Simulation summary

Task: estimate the GGA-PBEsol result for W-site Pd impurity at the screw dislocation (b = 1/2⟨111⟩) in W (Im-3m) (1/2⟨111⟩ dislocation, line along ⟨111⟩, one defect every 8.2 Å along the dislocation).
Answer: distance from Pd to its nearest atom (in the bulk) 2.75 Å and Löwdin charge of Pd (in the bulk) 0.34 e

Task: estimate the HSE result for neodymium-doped ZrO<sub>2</sub> in the polar Pca2_1 phase, Nd on 6.25% of cation sites with compensating V_O on 1.56% of O sites (mechanically free, single Zr<sub>30</sub>Nd<sub>2</sub>O<sub>63</sub> SQS, monodomain, long axis as 1, polarization as 3, sign of P taken from the fluorite reference) (remark: not checked against measurements).
Answer: piezoelectric constant e33 -1.41 C/m², piezoelectric constant e31 -1.86 C/m², piezoelectric constant e32 -1.78 C/m², piezoelectric constant e15 -0.34 C/m² and piezoelectric constant e24 0.60 C/m²

Task: estimate the RPBE + dilute-defect thermodynamics result for YSi (Cmcm) (0.2 at.% Si-rich) (remark: the same calculation in r2SCAN missed its lab check on diffusion in compounds).
Answer: effective activation energy at 300 °C of diffusion by the Si vacancy, formation plus migration (along c) 4.00 eV, effective activation energy at 300 °C of diffusion by the Y vacancy, formation plus migration (along c) 2.71 eV, effective activation energy at 300 °C of diffusion by the Y antisite-vacancy pair, formation plus migration (along c) 10.95 eV and effective activation energy at 300 °C of diffusion by the Y interstitial, formation plus migration (along c) 8.78 eV

Task: estimate the scalar-relativistic PBE0 result for an isolated pair of neutral S and I atoms (lowest electronic state found, head-on collision, by centre-of-mass energy) (remark: not checked against measurements).
Answer: distance of closest approach (at 1 eV) 1.846 Å, distance of closest approach (at 3 eV) 1.768 Å, distance of closest approach (at 10 eV) 1.612 Å, distance of closest approach (at 30 eV) 1.402 Å, distance of closest approach (at 100 eV) 1.112 Å and distance of closest approach (at 300 eV) 0.832 Å

Task: estimate the ωB97M-V/SMD//B3LYP-D4 result for the second transition state in the aqueous cleavage of the In-O bond of In(OH)2(H2O)-OIn(OH)2(H2O) (a cluster model of In2O3) by H2O2 (keeping its O-O bond) (3 further explicit waters, etchant at 1 mol/L, a path on which the metal first binds the new group; at this point: 2 H transfers).
Answer: In-O Wiberg bond order (bond to the leaving group) 0.37, intrinsic atomic orbital charge on the central In 1.57 e and intrinsic atomic orbital charge on the leaving O -0.90 e

Q: What does r²SCAN give for monoclinic (P21/c) ZrO2 with Ga on 6.25% of the cation sites and F on 3.12% of the anion sites (stress-free, one quasi-random Zr30Ga2O62F2 cell) (remark: not checked against measurements)?
A: The mean optical permittivity is 4.74.

Q: What does r2SCAN+rVV10 give for the (111) surface of non-polar orthorhombic (Pbcn) ZrO2 (with water at a chemical potential of -1.5 eV from a free molecule's energy at 0 K, lowest termination found) (remark: not checked against measurements; the Pbcn crystal isn't quite a minimum)?
A: The water coverage is 4.1 H2O per nm².

Task: estimate the B2GP-PLYP-D3(BJ)//ωB97X-D3(BJ) result for the gas-phase ion-pair formation e⁻ + GeCl2(OMe2) → GeCl2⁻ + Me2O⁺ + e⁻ (remark: not checked against measurements).
Answer: thermochemical threshold energy at 0 K 9.12 eV

Task: estimate the r2SCAN-D4//ωB97X-D3(BJ) result for the electron-attachment-induced cleavage of vapor-phase AsHBr into neutral AsBr and the atomic hydrogen anion (remark: not checked against measurements).
Answer: thermochemical threshold energy at 0 K 2.05 eV

Task: estimate the transition-state theory on r2SCAN+rVV10 result for the reaction [C4H9S]* + Hf(NMe2)4 → NMe2* + [C4H9S]Hf(NMe2)3 (Hf(NMe2)4 = tetrakis(dimethylamido)hafnium) at a full inhibitor layer of butanethiol (bound by BuSH → C4H9S* + ½ H2; 6.1 per nm²), less one molecule per cell, on bare (0001) face of cobalt (1.47 nm² surface unit cell, gas-phase pressure of 10 Pa) (remark: not checked against measurements; an inhibitor lifts off the surface, over an unknown barrier; from a constrained structure, not a true saddle; the final products' energy is unknown; with estimated vibrations).
Answer: log10 of the net rate per site in s⁻¹, ignoring competing reactions (150 °C) -45.0, log10 of the net rate per site in s⁻¹, ignoring competing reactions (250 °C) -37.4 and log10 of the net rate per site in s⁻¹, ignoring competing reactions (350 °C) -32.2

Q: What does r2SCAN+rVV10 give for H<sub>2</sub>O<sub>2</sub> on Si(100)-(2×1) bearing an OH–H pair on every dimer in the same-side (non-alternating) arrangement along the row (coverage 0.85 per nm², reacted: split into 2 × OH (on Si), 1 O-O bond opened) (remark: not checked against measurements; other products may be lower)?
A: The reactive adsorption energy from the gas (negative if exothermic) is -6.33 eV.

Q: What does B2GP-PLYP-D3(BJ)//ωB97X-D3(BJ) give for the reaction TaCl<sub>5</sub>(PH<sub>3</sub>)(g) + e⁻ → TaCl<sub>4</sub>(PH<sub>3</sub>)⁺(g) + Cl⁻(g) + e⁻ (remark: not checked against measurements)?
A: The thermochemical threshold energy at 0 K is 6.94 eV.

Task: estimate the RPBE//rev-vdW-DF2 result for the reaction cyclo[CH2CH2CHCHCH]* → CpH* + H* on Mo(110) (remark: not checked against measurements).
Answer: reaction energy (each species adsorbed separately) -0.46 eV

Task: estimate the HSE result for an O-vacancy complex with 2 N in place of 2 neighboring O, near the interface between amorphous SiO<sub>2</sub> and the amorphous InGaZnO<sub>4</sub> beneath it (depth in a-InGaZnO<sub>4</sub> = 1.2 Å, relative to interface 2) (remark: one site in one model).
Answer: net spin moment (charge state -2) 0.00 μB

Task: estimate the RPBE on r2SCAN geometries result for an added Cu atom in a-Mo<sub>2</sub>C (relaxation started from the biggest holes in the network, averaged over sites) (remark: not checked against measurements; a learned potential made the glass).
Answer: solution energy (against bulk Cu) 1.27 eV

Task: estimate the PBEsol (partly with r2SCAN force constants) + T-matrix and Boltzmann transport result for a substitutional Sr impurity at the Si site in 4H-SiC (P6<sub>3</sub>mc) (4H structure, k site of the Si sublattice, defect charge -2, phonon-carrier scattering excluded, isotropic average) (remark: the same calculation in r2SCAN missed its lab check on dopants that give free carriers; the defect's scattering is probably a little low; may not be converged in the phonon mesh; rough, as it's largely extrapolated to long waves; from a small supercell, whose images affect the defect strongly).
Answer: lattice thermal conductivity at 300 K (1e21 defects/cm³) 41.7 W/(m K)

Task: estimate the transition-state theory on rev-vdW-DF2//r2SCAN+rVV10 result for the reaction Ru(EtCp)(dmpd) → Ru(EtCp)* + dmpd* (Ru(EtCp)(dmpd) = (2,4-dimethylpentadienyl)(ethylcyclopentadienyl)ruthenium) at a full inhibitor layer of acetylacetone (enol) (bound by Hacac → C5H7O2* + ½ H2; 3.4 per nm²) on bare TiN(100) (1.78 nm² cell, gas at 10 Pa) (remark: not checked against measurements; a surface atom is drawn up, over an unknown barrier; from a constrained structure, not a true saddle; its electronic state is in doubt; the final products' energy is unknown; with estimated vibrations).
Answer: log10 of the net rate per site in s⁻¹, ignoring competing reactions (150 °C) -81.8, log10 of the net rate per site in s⁻¹, ignoring competing reactions (250 °C) -66.4 and log10 of the net rate per site in s⁻¹, ignoring competing reactions (350 °C) -56.0

Q: What does ωB97M-V//ωB97X-D3(BJ) give for gaseous Si(NH2)(NMe2)3 (name: aminotris(dimethylamino)silane)?
A: The N 2p share of the orbital emptied by vertical ionization is 76 %, the H 1s share of the orbital emptied by vertical ionization is 17 % and the root-mean-square radius of the orbital emptied by vertical ionization is 2.1 Å.

Task: estimate the r2SCAN+rVV10 result for the fcc Rh(111) / one sheet of graphene / fcc Rh(111) junction (listed from the bottom up, matched at 13:16:13 surface cells, strained by up to 0.8%, each crystal's close-packed rows turned from the last one's by 14° then 14°, the two leads aligned, taking the sheet's zigzag rows) (remark: the same calculation in r2SCAN missed its lab check; an idealized interface; a layer is distorted or partly rebuilt; it has moments that may be an artifact).
Answer: work of adhesion (between the graphene and the upper Rh) 1.41 J/m²

Q: What does harmonic transition-state theory on rev-vdW-DF2 give for the reaction AlH2F* → AlHF* + H* on Al/Ir-terminated IrAl(110) (remark: this method missed its lab check on barriers)?
A: The log10 of the reaction probability per collision from the gas (300 °C) is 0.0.

Q: What does LAK on r2SCAN geometries give for an O atom (bonded to 1 In and 2 Zn; to 1 In, 1 Ga and 2 Zn without the defect; 2.93 Å from the defect) at interstitial H (charge -1; as H on metal; nearest metals Ga at 1.5 Å, Zn at 2.7 Å, Ga at 2.8 Å, Ga at 3.0 Å and In at 3.0 Å) in amorphous InGaZnO4 of low density (5.24 g/cm³) (remark: such values missed their lab check; a learned potential made the glass; usually not the lowest form at this charge)?
A: The quadrupole coupling C_Q of ¹⁷O is 2.48 MHz.

Q: What does r2SCAN+rVV10 give for tetrakis(dimethylamido)molybdenum adsorbed on a full inhibitor layer of (dimethylamino)trimethylsilane (bound by SiMe3(NMe2) + H* → SiC3H9* + C2H7N; 2.7 per nm²), less one molecule per cell, on amorphous Al<sub>2</sub>O<sub>3</sub> with 7.2 OH/nm² (in-plane cell area 1.11 nm²) (remark: one patch of a glass that a learned potential made; the slab has a lower form)?
A: The shortest distance from the molecule's H to the surface's Al is 2.93 Å, the height of the precursor's Mo above the undisturbed layer's top heavy atom is 0.9 Å and the net Bader charge of the adsorbed molecule is 0.01 e.

Q: What does rev-vdW-DF2 give for the reaction Ru(CH3C(CH2)C(CH2)CH2)(CO)3* → Ru(CO)3* + CH3C(CH2)C(CH2)CH2* on Ru/Si-terminated CsCl-type RuSi(110) (remark: this method puts whole depositions too far uphill)?
A: The reaction energy (each species adsorbed separately) is -0.06 eV.

Task: estimate the transition-state theory on rev-vdW-DF2//r2SCAN+rVV10 result for MoCl5 adsorbed on a full inhibitor layer of aniline (bound by aniline → C6H6N* + H*; 4.5 per nm²) on clean (001) surface of C54-type TiSi<sub>2</sub> (1.57 nm² surface unit cell, gas-phase pressure of 10 Pa) (remark: not checked against measurements; the adsorbed precursor is ionized, so this holds only at about one per cell; the slab has a lower form; with estimated vibrations).
Answer: log10 of the equilibrium fractional coverage by the intact molecule, ignoring reactions (400 °C) -7.8

Task: estimate the HSE06 + Boltzmann transport with a constant mean free path result for Ni<sub>2</sub>BaGe<sub>2</sub> (I4/mmm) (structure optimized with r2SCAN) (remark: the same calculation in r2SCAN missed its lab check; so anisotropic that a polycrystal's value can lie far from the mean).
Answer: apparent carrier density from the size of the mean Hall coefficient at 295 K 5.03 ×10²² cm⁻³ and Hall mobility at 295 K per nm of mean free path 0.896 cm²/(V s)

Q: What does TASK give for a Ga vacancy near the interface of amorphous Al2O3 on amorphous InGaZnO4 (0.4 Å into the amorphous InGaZnO4 from interface 1) (remark: one site in one model; shallow levels aren't counted; includes a wider rearrangement of the stack)?
A: The stable charge with the Fermi level at the VBM of amorphous InGaZnO4 is 1 e and the stable charge with the Fermi level at the CBM of amorphous InGaZnO4 is -3 e.

Q: What does ωB97M-V//ωB97X-D3(BJ) give for the gas-phase dissociative electron attachment e⁻ + NbMe5 → NbMe4⁻ + CH3 (remark: not checked against measurements)?
A: The thermochemical threshold energy at 0 K is 1.12 eV.

Q: What does RPBE give for manganese atom replacing aluminum at the Σ3 [1-10](112) symmetric tilt grain boundary in NiAl of CsCl type (areal solute density 1/0.80 nm⁻²) (remark: not checked against measurements)?
A: The segregation energy from a substitutional site in bulk NiAl (negative if bound) (most stable site) is -0.14 eV.

Q: What does r²SCAN give for N-substituted t-phase HfO<sub>2</sub> (space group P42/nmc), 3.12% of anion sites N, 1.56% of O sites vacant for charge compensation (fully relaxed Hf<sub>32</sub>O<sub>61</sub>N<sub>2</sub> supercell) (remark: not checked against measurements; the tetragonal cell is distorted, and is tetragonal only on average)?
A: The shortest edge of the pseudocubic cell is 5.068 Å, the middle edge of the pseudocubic cell is 5.085 Å and the longest edge of the pseudocubic cell is 5.176 Å.

Task: estimate the r²SCAN result for a substitutional Al impurity at the Ti site in anatase TiO<sub>2</sub> (I4<sub>1</sub>/amd) (lowest-energy configuration for each charge state) (remark: not checked against measurements).
Answer: relaxation volume (charge -1, Fermi level at the valence band top) -4.2 Å³, relaxation volume (charge -1, Fermi level at the conduction band bottom) -3.6 Å³, slope of the formation energy with tensile biaxial strain in the (001) plane (charge -1, Fermi level at the valence band top) -12 meV/% and slope of the formation energy with tensile strain under uniaxial stress along [100] (charge -1, Fermi level at the valence band top) -5 meV/%

Task: estimate the r²SCAN result for a substitutional Mg impurity at the Hf site adjacent to a substitutional N impurity at the O site in ordered Hf<sub>0.5</sub>Zr<sub>0.5</sub>O<sub>2</sub> (Pc) (ferroelectric orthorhombic phase with alternating (001) planes of Hf and Zr, q = -1, at the O site neighboring 2 Hf at 2.04–2.14 Å and 1 Zr at 2.17 Å) (remark: such values missed their lab check).
Answer: initial-state O 1s binding-energy shift from the perfect crystal (one atom 1.3 Å from the defect's centre) 1.11 eV, initial-state O 1s binding-energy shift from the perfect crystal (one atom 2.2 Å from the defect's centre) -0.61 eV, initial-state O 1s binding-energy shift from the perfect crystal (one atom 2.4 Å from the defect's centre) -0.55 eV, initial-state O 1s binding-energy shift from the perfect crystal (one atom 2.6 Å from the defect's centre) -0.47 eV, initial-state O 1s binding-energy shift from the perfect crystal (one atom 3.0 Å from the defect's centre) -0.52 eV and initial-state O 1s binding-energy shift from the perfect crystal (one atom 3.1 Å from the defect's centre, the lower in value of 2 sorts there) -0.58 eV

Task: estimate the optB88-vdW//r2SCAN+rVV10 result for the reaction O-H* + Hf(NMe2)4 → O-Hf(NMe2)3* + HNMe2 (Hf(NMe2)4 = tetrakis(dimethylamido)hafnium) at a full inhibitor layer of bis(dimethylamino)dimethylsilane (bound by SiMe2(NMe2)2 + H* → SiC4H12N* + C2H7N; 1.4 per nm²), less one molecule per cell, on Cu<sub>2</sub>O(100) with 5.6 bridging OH/nm² (model of native copper oxide) (in-plane cell area 1.43 nm²) (remark: not checked against measurements; the separated products may be too high).
Answer: reaction energy (from the separated reactants to the separated products) -1.88 eV